Calculated properties

[r2SCAN+rVV10] CoRu2Cu (space group P4/mmm): theoretical E_g = 0.00 eV
[revTPSS] BaRuPF (space group P4/nmm), +1% uniaxial deformation along [100]: density of states N(E) averaged over approximately E_F ± 0.2 eV = 0.295 states/eV per atom
[PBEsol+D3(BJ)] Li5PTe (space group P4/mmm): electron band mass = 0.39 m₀
[GGA-PBEsol] In3Al2AsSb4 (space group Imm2): energy at which optical absorption first reaches 10 per micrometre = 1.410 eV, reflectivity R(λ = 589 nm) = 42.30 %, refractive index at 589 nm = 4.113, optical constant k at λ = 589 nm = 1.540, refractive index at 193 nm = 0.717, optical constant k at λ = 193 nm = 2.119
[r2SCAN+rVV10] GeSb4Se7 (space group P-3m1): elastic stiffness c33 = 42.61 GPa, elastic stiffness c44 = 22.04 GPa, VRH Poisson's ratio = 0.238
[r²SCAN] In6AlP5Sb2 (space group R3m): unit-cell parameter a = 4.253 angstrom, cell parameter along the c axis = 73.60 angstrom, density ρ = 4.815 g/cm3, average distance from each atom to its closest neighbor = 2.574 angstrom
[r²SCAN] TeSO4 (space group C2/c), at p = 2 GPa: theoretical E_g = 2.83 eV
[BLYP] BaYAgTe3 (space group Cmcm): E_form = -1.37 eV/atom
[sX-LDA] ScHfNO2 (space group I212121), +2% biaxial strain in the (001) plane: theoretical min. direct gap = 3.381 eV
[rVV10] AgNCO (space group Pm), Pm order with 100% unlike pairs: theoretical E_g = 1.91 eV
[GGA-PBEsol] LuNiF5 (space group C2/c) (remark: doubtful): harmonic average of the effective mass of holes over crystal directions = 7.325 m₀
[SevenNet-0 (machine-learned potential)] Cu2SO3 (space group P2_1/c) (remark: without LO-TO splitting): maximum zone-center phonon frequency (no LO-TO splitting) = 820 cm-1